Calculations on B interstitial migration in rhombohedral LaAlO3 in R-3c (path: the lowest for long-range travel within one plane, charge +3) with r2SCAN meta-GGA (remark: rough, as the host's stress is far from linear; a rival form or path lies close; depends on the cell's size; it may have changed its form; not checked against measurements) yield a migration energy at +1% strain under uniaxial stress along [100], most favorable orientation of 1.800 eV.